Calculated properties

α-cristobalite SiO<sub>2</sub> (101) with a trimethylsiloxy grafting density of 2.4 nm⁻² and a surface OH density of 2.4 nm⁻², Si atom (in a molecule with no bond to the surface; bonded to 3 O and C) of intact adsorbed (3-aminopropyl)triethoxysilane, coverage 0.61 per nm² by HSE06 ΔSCF on r2SCAN+rVV10 geometries (remark: not checked against measurements; one of several forms of this termination) => core-level Si 2p3/2 binding-energy shift (relative to Si bonded to 3 O and C in gaseous APTES) -0.34 eV